formula, system, method, remark, result
isolated slab with 6 metal-atom layers built from bulk ferroelectric Pca21 HfO2 in the (010) orientation, "polar axis c, with 4 H2O taken up on each face per 26 Å² cell", r²SCAN+rVV10, this method missed its lab check; the bare film is only metastable, [E(slab + n H2O) − E(bare slab) − n E(H2O)]/n -1.388 eV
isolated slab with 8 metal-atom layers built from bulk ferroelectric Pca21 Hf0.5Zr0.5O2 in the (101) orientation, "polar axis c, Hf and Zr in alternate planes, with 1 × (OH⁻ added on the positive face and H⁺ added on the negative face) per 37 Å² cell", r²SCAN on r²SCAN+rVV10 geometries, not checked against measurements; the bare film is only metastable, "energy of reaction of the pristine film with H2O, per charge pair formed on its faces (negative if exothermic) -3.181 eV"